Q: What does rev-vdW-DF2//r²SCAN+rVV10 give for the etch step (*N)2SiF2 + HF(g) + H2O(g) → (*N)SiF3 + *NH + H2O(g) (HF breaking the Si-N back bond, with H2O as the proton's relay; once the site has reacted with 1 HF) on a-Si3N4 with 4.3 NH2/nm² and 4.3 NH/nm² (1.16 nm² slab cell, reaction at the Si with starting bonds of 1.59 and 1.61 Å to F and 1.73 and 1.75 Å to N, of which the 1.73 Å one is cleaved) (remark: r2SCAN+rVV10 missed its lab check on barriers; its edge-sharing tetrahedra may be unusually reactive; one patch of a glass that a learned potential made; one site of one small amorphous model; the surface is metastable, as it has a lower form)?
A: The activation barrier (from the adsorbed state) is 1.25 eV, the transition-state energy (relative to the separated reactants) is 0.18 eV and the reverse barrier (from the adsorbed products) is 0.76 eV.

Task: estimate the PBEsol (partly with r²SCAN force constants) + T-matrix and Boltzmann transport result for an interstitial H atom (H_i) in 3C-silicon carbide (charge state -1, free-carrier scattering neglected, defect concentration 1 × 10²⁰ cm⁻³) (remark: the same calculation in r2SCAN missed its lab check on dopants that give free carriers; the defect's scattering is probably a little low).
Answer: mean phonon-defect scattering rate (2 THz) 0.077 ns⁻¹, mean phonon-defect scattering rate (3 THz) 0.43 ns⁻¹, mean phonon-defect scattering rate (4 THz) 1.6 ns⁻¹, mean phonon-defect scattering rate (6 THz) 24 ns⁻¹, mean phonon-defect scattering rate (8 THz) 100 ns⁻¹ and mean phonon-defect scattering rate (12 THz) 26 ns⁻¹

Task: estimate the B3LYP-D4/C-PCM result for the transition state in the aqueous oxidation of the Ge-Ge bond of GeH(GeH3)(SiH3)-GeH3 (a cluster model of SiGe) by peracetic acid (3 further explicit waters, etchant at 1 mol/L, one-step oxidation; at this point: 2 Ge-O bonds form, Ge-Ge breaks and O-O breaks).
Answer: Ge-Ge distance (bond to the leaving group) 2.590 Å, magnitude of the imaginary frequency 536 cm-1, Ge-O distance (forming bond) 2.629 Å and angle between the forming bond and the bond to the leaving group 53 degrees

Q: What does scalar-relativistic Hartree-Fock give for the H + Cr system (two neutral atoms in free space) (lowest potential curve found, separated-atom asymptote set to zero) (remark: not checked against measurements)?
A: The interaction energy (0.05 Å apart) is 4865.9 eV, the interaction energy (0.07 Å apart) is 3094.0 eV, the interaction energy (0.1 Å apart) is 1842.8 eV, the interaction energy (0.125 Å apart) is 1305.4 eV, the interaction energy (0.15 Å apart) is 974.3 eV and the interaction energy (0.2 Å apart) is 596.4 eV.